When Li on Ge's site in zinc-blende GeSi (F-43m) is calculated with r2SCAN meta-GGA, the nearest-neighbor Li-Ge distance (charge state 0) is 2.50 Å and the off-centre displacement of the Li atom at charge 0 is 2.26 Å.